ordered Zn0.5Hg0.5Se0.5Te0.5 (C2, monoclinic) by Stillinger-Weber (force field) -> cell volume per atom 28.1 Å³/atom
Pt3NaO4 (Pm-3n, cubic), carbon substituting for oxygen, 1 in 16 by MS-PBEl -> electronic density of states near the Fermi level (within about 0.4 eV) 0.172 states/eV per atom
Cu4ScP2 (11-20) surface (R-3m, rhombohedral), 5.9 Å film by HSEsol -> electronic density of states near the Fermi level (within about 0.2 eV) 0.326 states/eV per atom
dizinc stannate (Cmmm, orthorhombic) by hybrid DFT (HSE06) -> formation energy -1.58 eV atom⁻¹
TlLaSeTe (11-20) surface (R3m, rhombohedral), 4.5 Å film by DFT (r2SCAN) -> E_vac − E_VBM 5.08 eV
Zn2CdSeTe2 (100) surface (I-4m2, tetragonal), 6.4 Å film by PET-OMat-S (machine-learned potential) -> specific surface energy 0.24 J m-2
LaFeSn3 (I4mm), (100) surface, 7.0 Å film by DFT (r2SCAN) -> vacuum work function 3.84 eV
PtRb2As2 (100) surface (Cmcm, orthorhombic), 9.9 Å film by DFT (PBEsol) -> specific surface energy 0.32 J m-2
ordered Cd0.25Hg0.75Se0.5Te0.5 (R3m, rhombohedral) by DFT (r2SCAN) -> cell parameter a 4.507 angstrom, lattice parameter c 44.09 angstrom
mercury polonide (P3121, trigonal), cadmium substituting for mercury, 3.7% Cd by DD-RSH-CAM (remark: doubtful: the step to a band edge, which was taken from another method's bands, may not hold here) -> calculated max. energy gap near E_F 0.439 eV, calculated ε(lowest unoccupied) − ε(highest occupied) 0.439 eV
Ta2NbCN2 (P3m1), Zr substituting for Nb, 1 in 4 by r2SCAN+SOC -> substitution energy E_sub 0.28 eV
GaPd2La (11-20) surface (R-3m, rhombohedral), 4.4 Å film by hybrid DFT (HSE06) (remark: doubtful: it includes the strain energy of another functional's geometry) -> specific surface energy 1.08 J m-2